Simulation summary

crystal; space group; functional; result
SrAu2SiTe4; I222; r2SCAN+rVV10; energy spacing of the two uppermost valence bands 0.81 eV
Li2O12P4Pd; P-1; r2SCAN; "energy above the convex hull 0.0 meV per atom; cohesive energy (E_coh) 5.07 eV/atom; mass per unit volume 3.12 g/cm^3"